Computed values

Within r2SCAN meta-GGA, CoSi₂ (fluorite, C1), Σ11 (113)[1-10] symmetric tilt GB, Mn on Co site (A = 0.94 nm² per solute) (remark: not checked against measurements; the solute relaxes over 1 Å off that site) is found to have a ΔE_seg for the lowest-energy segregation site, bulk CoSi₂ substitutional reference (negative = attractive) of -1.11 eV.